First-principles data

[hybrid DFT (HSE06)] CaLaTi₄Ir₆ in #139: volume = 17 Å³ per atom
[hybrid DFT (HSE06)] Ca₂Ag in #140: volume = 32 Å³ per atom
[r2SCAN+D3(BJ)-ATM] CCl₂F₂ in #43, pressurized to 6 GPa: volume = 15 Å³ per atom
[DFT-PBEsol] NbGeAs in P4/nmm: volume = 17 Å³ per atom